First-principles data

With ωB97M-V/SMD//B3LYP-D4, we obtain for the aqueous cleavage of the Si-O bond of Si(OH)2-O in the ring Si(OH)2O(Si(OH)2O) (a cluster model of strained SiO2) by water (helped by H3PO4) (associative pathway, 3 additional explicit waters, etchant concentration 1 mol/L) (remark: this method missed its lab check) a relative Gibbs energy of TS2 (hydrogen transfer, 25 °C, separated reactants as zero) of 22.9 kJ/mol and a ΔG of the second intermediate vs. separated reactants (adduct, 25 °C) of 22.4 kJ/mol.
With ωB97M-V/SMD//B3LYP-D4, we obtain for the reaction of the SiGe model cluster Si(GeH₃)₂(OH)-GeH₃ with HF₂⁻ and NH₄⁺ in water that breaks the Si–Ge bond (3 extra explicit H2O, [preassociated etchant] = 1 M, associative mechanism) (remark: this method missed its lab check; no saddle was found, so a constrained structure stands in for it) a G_rel(TS2) at 25 °C (Si–Ge bond rupture, isolated reactants = 0) of 58.9 kJ/mol.
Calculations on water attack that cleaves the Ge–N bond of the oxidized germanium nitride surface model GeF₃-NHGe(OH)₃ in an aqueous medium (associative route in pure H₂O, 3 explicit waters in addition to the reactants) with LC-ωPBE-D3(BJ)/SMD//B3LYP-D4 (remark: this method missed its lab check; in ωB97M-V/SMD it lies below a neighboring minimum, so is no barrier from that side) yield a relative Gibbs energy of TS2 (hydrogen transfer, 25 °C, separated reactants as zero) of -22.0 kJ/mol.
Calculations on the Si-O bond of Si(OH)₂-O in the Si(OH)₂O(SiH₂O)₄ ring broken by aqueous HF₂⁻, as a cluster model of SiO₂ (associative pathway, 3 additional explicit waters, etchant concentration 1 mol/L) with r²SCAN-D4/SMD//B3LYP-D4 (remark: this method missed its lab check; no saddle was found, so a constrained structure stands in for it) yield a Gibbs free energy of TS2 (Si–O bond cleavage with H transfer) relative to the separated reactants at 25 °C of 34.3 kJ/mol.
Calculations on Si–Ge bond cleavage in Si(OH)₃-Ge(GeH₃)₃ (a cluster model of SiGe) by OH⁻ in aqueous solution (associative pathway, 3 additional explicit waters, etchant concentration 1 mol/L) with ωB97M-V/SMD//B3LYP-D4 (remark: this method missed its lab check; in ωB97M-V/SMD it lies below a neighboring minimum, so is no barrier from that side) yield a G_rel(TS2) at 25 °C (Si–Ge bond rupture, isolated reactants = 0) of -9.3 kJ/mol.
Calculations on the cleavage of the Si–Br bond in the Si(SiH₃)₃–Br cluster model of halogen-etched silicon by HF₂⁻ in aqueous solution (associative pathway, 6 additional explicit waters, etchant concentration 1 mol/L) with ωB97M-V/C-PCM//B3LYP-D4 (remark: this method missed its lab check; no saddle was found, so a constrained structure stands in for it) yield a G_rel(TS2) at 25 °C (Si–Br bond rupture, isolated reactants = 0) of -21.3 kJ/mol.
With PBE0-D3(BJ)/SMD//B3LYP-D4, we obtain for the aqueous cleavage of the Si-O bond of Si(CH3)F2-OSiH3 (a cluster model of a low-k organosilicate) by HF2⁻ (3 further explicit waters, etchant at 1 mol/L, associative path) (remark: this method missed its lab check; the vibrations don't confirm a saddle) a relative Gibbs energy of TS2 (hydrogen transfer, 25 °C, separated reactants as zero) of 46.3 kJ/mol and a Gibbs free energy of TS3 (Si-O bond cleavage) relative to the separated reactants at 25 °C of 57.4 kJ/mol.
With ωB97M-V/SMD//B3LYP-D4, we obtain for the aqueous cleavage of the Si-N bond of Si(CH3)3-NHSiH3 (a cluster model of SiCN) by water (helped by NH3) (3 further explicit waters, etchant at 1 mol/L, associative path) (remark: this method missed its lab check; in ωB97M-V/SMD it lies below a neighboring minimum, so is no barrier from that side) a Gibbs free energy of TS2 (Si–N bond cleavage with H transfer) relative to the separated reactants at 25 °C of 105.9 kJ/mol.
With LC-ωPBE-D3(BJ)/SMD//B3LYP-D4, we obtain for the reaction of H₃PO₄ with Sn(OH)–OSnOH (model compound for SnO) that cleaves the Sn–O linkage in aqueous solution (with 3 extra explicit water molecules and 1 M etchant, route where the new group first attaches to the metal) (remark: this method missed its lab check; no saddle was found, so a constrained structure stands in for it; includes the metal's uptake of water; the metal may hold too few waters; forms with a further bridge, which can be much lower, were left out) a G_rel(TS2) at 25 °C (Sn–O bond rupture, isolated reactants = 0) of -100.1 kJ/mol.